According to DD-RSH-CAM, Ag on Zr's site in HfZrO4 [P21] (an ordered alloy) has an emission width at 300 K (electron capture at charge -2) of 0.71 eV.
At the PBEsol on r²SCAN geometries level, Ir diffusion via vacancies in Ni<sub>2</sub>Si [No. 62] (Ni-site species + V_Ni pair, cell setting with b < a < c) (remark: the same calculation in r2SCAN missed its lab check) shows an activation energy of diffusion at a fixed vacancy concentration of 1.31 eV.
According to r²SCAN on HSE06 geometries, a F-on-O substitution paired with a Nb-on-Hf substitution in monoclinic HfO<sub>2</sub> [No. 14] (charge 0, spin 1, on the O site with 3 Hf at a mean 2.08 Å, about C1 symmetry, nucleus: Hf with 7 O at 2.04 to 2.26 Å, 3.33 Å from the atom with the most spin) has a net spin on the atom (in its Voronoi cell) of 0.013 electrons.
At the PBEsol ΔSCF on r²SCAN+rVV10 geometries level, an O atom (bonded to H and C, and to Si of the surface) of intact adsorbed EtOH on bare Si<sub>0.5</sub>Ge<sub>0.5</sub>(100) in the p(2×2) buckled-dimer reconstruction (adsorbed at an areal density of 0.82/nm²) (remark: one random arrangement of the alloy) shows a core-level O 1s binding energy (from the vacuum level of the adsorbate-free surface, calibrated to one measured line) of 539.46 eV.
According to r2SCAN, Mg/Zr co-substituted wurtzite-type AlN with cation fractions x_Mg = 12.5% and x_Zr = 12.5% and the dopants segregated into completely filled [0001] columns (zero stress, Al<sub>36</sub>Mg<sub>6</sub>Zr<sub>6</sub>N<sub>48</sub> supercell, homogeneous polarization switching via the layered hexagonal phase) (remark: the same calculation in r2SCAN+rVV10 missed its lab check; real films switch at far lower fields) has an intrinsic coercive field from the path's steepest slope (forward) of 22.9 MV/cm and an intrinsic coercive field from the path's steepest slope (backward) of 22.3 MV/cm.
According to DD-r²SCAN, F on O's site next to interstitial H in α-quartz SiO2 [P3221] (net spin 1 μB at charge -1 and 0 μB at charge -2) (remark: it has rearranged away from the named sites; one charge is never the lowest (negative U); the pair isn't bound at some charges; one vibration describes it poorly; such barriers missed their lab check, and real ones can be far lower) has a classical capture barrier from the configuration-coordinate curves (electron capture at charge -1) of 0.00 eV and a Marcus capture barrier (electron capture at charge -1) of 0.01 eV.
According to PBE0-D3(BJ)/SMD//B3LYP-D4, the aqueous cleavage of the Si-Si bond of SiH2-SiH2 in the ring SiH2(SiH2)4 (a cluster model of amorphous silicon) by HF (3 further explicit waters, etchant at 1 mol/L, direct path with no adduct) (remark: this method missed its lab check; the change with temperature is unreliable) has a log10 of the Eyring rate per bond in s⁻¹ (80 °C, 1 mol/L of etchant) of -4.5.
At the r2SCAN level, an In atom (neighbours O at 2.07, 2.15, 2.19, 2.29 and 2.32 Å; H at 1.86 Å; nearest metal In at 3.13 Å; 1.86 Å from the defect) at an O vacancy with one H 3.2 Å away (charge -1; as H on metal; the missing O was bonded to 4 In; the metals nearest to the vacant site are In at 1.8 Å, In at 1.8 Å, In at 2.4 Å, In at 3.8 Å and In at 3.8 Å) in In-Ga-O in the amorphous phase (In:Ga at. ratio 3:1) (remark: such values missed their lab check, which had only other elements; a learned potential made the glass; metals trap two of the electrons, and in HSE06 such forms are almost never as stable as charge +1) shows a quadrupole coupling C_Q of ¹¹⁵In of -208 MHz and a field-gradient asymmetry η of 0.48.
At the r²SCAN+rVV10 level, a C atom (bonded to 2 H, C and I) of intact adsorbed EtI on pristine Co(0001) (adsorbed at an areal density of 1.19/nm²) (remark: at best metastable, as a reacted form is lower) shows a bond length C-H of 1.09 Å, a bond length C-C of 1.50 Å, a bond length C-I of 2.25 Å and a height above the adsorbate-free surface's top heavy atom of 3.4 Å.
According to HSE06, a Cd-on-Sn substitution in rutile SnO<sub>2</sub> [No. 136] (μ<sub>tot</sub>(q = +1) = 3 μB, μ<sub>tot</sub>(q = 0) = 2 μB, q = 0 in a metastable atomic configuration) (remark: such values missed their lab check) has an emission width at 0 K (electron capture at charge +1) of 0.47 eV.
At the r2SCAN level, Sb on Ta's site in Ta2N [P-31m] (rich limits set by the pure elements or spontaneous vacancies, ignoring other compounds) (remark: not checked against measurements) shows a solution energy (Ta-rich, Sb from bulk Sb) of 4.59 eV and a solution energy (N-rich, Sb from bulk Sb) of 3.05 eV.
According to r²SCAN+rVV10, Nd/Al co-doped SrTiO<sub>3</sub> perovskite (2 Nd replacing Sr and 2 Al replacing Ti per 8 f.u.) (stress-free SQS, one configuration, sp. gr. Cm, pseudocubic c ≥ b ≥ a) (remark: not checked against measurements; functionals disagree on whether it's polar; omits the quantum motion that keeps real SrTiO3 non-polar; includes local shifts around the defects) has a mean polar displacement of Ti along a of 0.010 Å, a mean polar displacement of Ti along b of 0.002 Å and a mean polar displacement of Ti along c of 0.002 Å.